the learned potential PET-MAD (on structures that it relaxed and DFT didn't) predicts that rock-salt cesium hydride [No. 225] (ion: H, by: vacancy) has an activation energy for H vacancy hopping (machine-learned force field) of 0.35 eV and an activation energy for hydrogen migration in all three dimensions by the vacancy mechanism, from a machine-learned interatomic potential of 0.35 eV.